r2SCAN+rVV10//rev-vdW-DF2 run on SiHF3/HfSi(210) (Si termination, lattice parameters b < c < a) (remark: the same calculation in rev-vdW-DF2 missed its lab check; some starts fell apart, so it may be short-lived) finished: ΔE_ads (negative for stable adsorption) = -1.20 eV, ΔE_form with HF, SiH4 and H2 gases as the energy reference = -5.36 eV
RPBE//rev-vdW-DF2 run on I adatom on PF3-precovered, Si-terminated CoSi2(111) (1.8 PF3 per nm²), lateral cell area: 1.12 nm² (remark: the same calculation in rev-vdW-DF2 missed its lab check on clean surfaces) finished: ΔE_ads (negative for stable adsorption) = -1.87 eV, adsorption energy penalty vs. the clean surface (positive = weaker binding) = 0.10 eV
HSE06-D3//r2SCAN+rVV10 run on O3 on F/H-terminated GaN(10-10) (one F atop every surface Ga, one H atop every surface N), molecular adsorption, coverage 1.01 nm⁻² (remark: not checked against measurements) finished: binding energy to the surface (negative if bound) = -0.35 eV
optB88-vdW//rev-vdW-DF2 run on N2H4 adsorbed on Ru(0001) precovered with 2.9 tmm per nm², 1.02 nm² cell, tmm: trimethylenemethane (remark: the same calculation in rev-vdW-DF2 missed its lab check on clean surfaces) finished: ΔE_ads (negative for stable adsorption) = -0.58 eV, adsorption energy penalty vs. the clean surface (positive = weaker binding) = 1.09 eV